When MgMn3Se4 in #31 is calculated with HSE06, the computed least direct gap is 3.18 eV.
When BaBOF3 in #14 is calculated with GW (G0W0 from r2SCAN), the computed least direct gap is 11.25 eV, the quasiparticle weight at valence top is 0.82, the quasiparticle weight at conduction bottom is 0.89, the computed band gap with spin-orbit coupling is 11.09 eV and the computed least direct gap with spin-orbit coupling is 11.25 eV.
We ran HSE06 on TlZrPS5 in #2 and found that its computed least direct gap is 2.62 eV, its computed band gap with spin-orbit coupling is 2.41 eV and its computed least direct gap with spin-orbit coupling is 2.62 eV.
We ran HSE06 on Rb3In(IO3)6 in #2 and found that its computed least direct gap is 4.38 eV, its computed band gap with spin-orbit coupling is 4.16 eV and its computed least direct gap with spin-orbit coupling is 4.33 eV.